Computed values

compound & symmetry & system & method & remark & As 3d core-level binding energy shift relative to substitutional As on the C site in charge state +1 [eV] \\
\hline
carbon (C) & Fd3̄m, no. 227 & arsenic-beryllium pair (AsC–BeC), charge +1, atom: As with 6 C at 1.84 to 2.30 Å and 1 Be at 1.97 Å, part of the defect & HSE06 ΔSCF on r²SCAN geometries & such values missed their lab check; one k-point can split like atoms by about 0.3 eV & -0.06 \\